derived from the RPA on formation and cohesion (on r2SCAN's orbitals) predicts that InCa2 [Pnma] has a compound formation energy per calcium atom in the random phase approximation of -0.54 eV.